When a substitutional scandium impurity at the boron site in h-boron nitride [P6_3/mmc, #194] is calculated with DD-RSH-CAM, the shortest Sc–N bond length, q = +1 is 1.93 Å, the Sc displacement from the ideal lattice site, charge state +1 is 1.18 Å, the shortest Sc–N bond length, q = 0 is 1.93 Å, the Sc displacement from the ideal lattice site, charge state 0 is 1.01 Å, the shortest Sc–N bond length, q = -1 is 1.96 Å and the Sc displacement from the ideal lattice site, charge state -1 is 1.04 Å.